Computed values

* AgAl [P-6m2, no. 187]: SCAN density of states within about 0.2 eV of the Fermi energy 0.245 states/eV per atom, ⟨v_F⟩ 10.12 10⁵ m/s
* PtSeTe, sheet, -0.5% biaxial strain in its plane: PBE+SOC density of states within about 0.2 eV of the Fermi energy 0.343 states/eV per atom
* Ce2Co2AlAs [P4mm, no. 99]: RPBE density of states within about 0.2 eV of the Fermi energy 1.773 states/eV per atom, spin polarization around the Fermi energy 74.91 %, maximum local spin moment 0.654 Bohr magnetons
* mercury [P6/mmm, no. 191], +1.6% uniaxial strain along [0001], other dimensions held: r2SCAN (remark: doubtful) density of states within about 0.2 eV of the Fermi energy 0.152 states/eV per atom
* TaNbC2 [P4/mmm, no. 123], on the lattice of TaNbN2: r2SCAN (remark: doubtful) density of states within about 0.2 eV of the Fermi energy 0.313 states/eV per atom
* Na2InGa [F-43m, no. 216]: r2SCAN density of states within about 0.2 eV of the Fermi energy 0.139 states/eV per atom
* WRu2 [P-3m1, no. 164]: PBE density of states within about 0.2 eV of the Fermi energy 0.964 states/eV per atom, ⟨v_F⟩ 3.664 10⁵ m/s, modulus of rigidity (Hill average) 82.13 GPa, Hill-averaged Young's modulus 225.0 GPa, elastic constant C11 491.9 GPa, elastic constant C12 255.5 GPa
* Mn6InGaC2 [P4/mmm], -1.5% biaxial strain in the (001) plane: TPSS density of states within about 0.2 eV of the Fermi energy 0.614 states/eV per atom, spin polarization around the Fermi energy -49.24 %, maximum local spin moment 2.742 Bohr magnetons